Computed values

Compound & Space group & Case & Functional & Remark & Result & measured \\
\hline
PdNiSi2 & P21/m & - & PW91 & - & density of states within about 0.2 eV of the Fermi level 0.330 states/eV per atom & - \\
Bi3Se2S & P-3m1 & - & PBE+D3 & doubtful & density of states within about 0.2 eV of the Fermi level 0.479 states/eV per atom & - \\
MnFe3PdNi3 & P4mm & - & GGA-PBE & doubtful & density of states within about 0.2 eV of the Fermi level 0.759 states/eV per atom; spin polarisation near the Fermi level -52.46 % & - \\
PbSiCSn & Pmm2 & - & rev-vdW-DF2 & - & density of states within about 0.2 eV of the Fermi level 0.271 states/eV per atom; mean Fermi velocity 8.809 10⁵ m/s & - \\
MnHgSeTe & P3m1 & - & GGA-PBEsol & not the ground state & density of states within about 0.2 eV of the Fermi level 0.199 states/eV per atom; mean Fermi velocity 2.479 10⁵ m/s; largest spin moment on one atom 4.203 μB & - \\
LaYCuS4 & I4mm & - & GGA-PBEsol & - & density of states within about 0.2 eV of the Fermi level 0.156 states/eV per atom & - \\
LaCo2B2 & I4/mmm & biaxially strained by +1.6% in the (001) plane & DFT-LDA & - & density of states within about 0.2 eV of the Fermi level 0.463 states/eV per atom; energy relative to the unstrained cell 6.960 meV/atom; mean in-plane stress, positive in tension 5.355 GPa & - \\
tungsten trisulfide (WS3) & Pm-3m & - & GGA-PBE & - & density of states within about 0.2 eV of the Fermi level 0.643 states/eV per atom & - \\
HfZrTiN3 & P3m1 & - & WC & - & density of states within about 0.2 eV of the Fermi level 0.351 states/eV per atom & - \\
NbWCo4 & F-43m & - & GGA-PBEsol & - & density of states within about 0.2 eV of the Fermi level 1.725 states/eV per atom & - \\
ScTi6W & P-6m2 & - & GGA-PBE & - & density of states within about 0.2 eV of the Fermi level 1.329 states/eV per atom & - \\
Na4MgCd & I422 & - & MS2 & - & density of states within about 0.2 eV of the Fermi level 0.454 states/eV per atom & - \\
orthorhombic nickel germanide & - & - & DFT-LDA & - & density of states within about 0.2 eV of the Fermi level 0.292 states/eV per atom & - \\
LaMnSi2 & Cmcm & biaxially strained by -2% in the (100) plane & AM05 & - & density of states within about 0.2 eV of the Fermi level 0.495 states/eV per atom; spin polarisation near the Fermi level -25.98 %; largest spin moment on one atom 1.811 μB & unstrained LaMnSi2 (TbFeSi2 type, Cmcm): ordered moment = 2.07 μB (for Mn, neutron diffraction) \\
Ta2Nb3N5 & P-6m2 & -0.8% biaxial strain in the (0001) plane & DFT-LDA & - & density of states within about 0.2 eV of the Fermi level 0.082 states/eV per atom & - \\
Hf2Ti2C3N & R-3m & - & WC & - & density of states within about 0.2 eV of the Fermi level 0.147 states/eV per atom & - \\
RuCoSi4 & R-3m & pressurized to 1.5 GPa & r²SCAN & - & density of states within about 0.2 eV of the Fermi level 0.282 states/eV per atom & - \\
D023 zirconium trialuminide & - & - & r²SCAN & - & density of states within about 0.2 eV of the Fermi level 0.253 states/eV per atom; melting point 1874 K & melting point = 1577 °C (D0_23, congruent) \\
Cr3FeSi4 & R3 & (0001)-plane biaxial strain: +3.6%, cell clamped out of plane & DFT-LDA & - & density of states within about 0.2 eV of the Fermi level 1.320 states/eV per atom; largest spin moment on one atom 0.003 μB & - \\
HfZrSiN3 & P3m1 & - & WC & - & density of states within about 0.2 eV of the Fermi level 0.340 states/eV per atom & - \\
Mo3Mn3IrPt & Pm & biaxially strained by +3% in the (001) plane & vdW-DF-C09 & - & density of states within about 0.2 eV of the Fermi level 1.153 states/eV per atom & - \\
Cd3Ga5 & Pmm2 & - & revPBE+D3 & - & density of states within about 0.2 eV of the Fermi level 0.354 states/eV per atom & - \\
CoNi2 & Fm-3m & - & r²SCAN & - & density of states within about 0.2 eV of the Fermi level 1.576 states/eV per atom; mean Fermi velocity 1.623 10⁵ m/s; spin polarisation near the Fermi level -85.21 %; largest spin moment on one atom 2.065 μB & - \\
hcp Tc & P63/mmc & - & GGA-PBE & - & density of states within about 0.2 eV of the Fermi level 1.013 states/eV per atom; shear modulus (Hill average) 141.4 GPa; Young's modulus (Hill average) 366.9 GPa; energy relative to the fcc structure -70.38 meV/atom; Poisson's ratio (Hill average) 0.298; longitudinal speed of sound in a polycrystal 6.594 km/s & shear modulus = 123 GPa (hcp, polycrystal, 298 K), Young's modulus = 322 GPa (hcp, polycrystal, 298 K), Poisson's ratio = 0.316 (hcp, polycrystal, 78 K), longitudinal speed of sound = 6220 m/s, or 6.22 km/s (hcp, polycrystal, 298 K) \\
NaAuCl2 & Amm2 & - & GGA-PBE & - & density of states within about 0.2 eV of the Fermi level 0.082 states/eV per atom & - \\
ReSSe & P-6m2 & - & GGA-PBE & - & density of states within about 0.2 eV of the Fermi level 0.853 states/eV per atom & - \\
L12 NbRu3 & - & pressurized to 10 GPa & GGA-PBEsol & - & density of states within about 0.2 eV of the Fermi level 1.038 states/eV per atom; mean Fermi velocity 5.192 10⁵ m/s & - \\
YCu & Pm-3m & at 3 GPa & GGA-PBE & - & density of states within about 0.2 eV of the Fermi level 0.571 states/eV per atom; mean Fermi velocity 5.970 10⁵ m/s & - \\
bcc lanthanum & - & - & DFT-LDA & - & density of states within about 0.2 eV of the Fermi level 2.735 states/eV per atom; mean Fermi velocity 3.242 10⁵ m/s & - \\
HfTiN2 & Pmmn & - & GGA-PBEsol & - & density of states within about 0.2 eV of the Fermi level 0.366 states/eV per atom & - \\
LaGaAs & I-4m2 & - & GGA-PBEsol & - & density of states within about 0.2 eV of the Fermi level 0.298 states/eV per atom & - \\
Sc3V3Tl2C2 & P-4m2 & biaxially strained by +1% in the (110) plane & GGA-PBE & - & density of states within about 0.2 eV of the Fermi level 0.562 states/eV per atom; spin polarisation near the Fermi level -0.79 %; largest spin moment on one atom 1.094 μB; energy relative to the unstrained cell 2.313 meV/atom; mean in-plane stress, positive in tension 2.396 GPa & - \\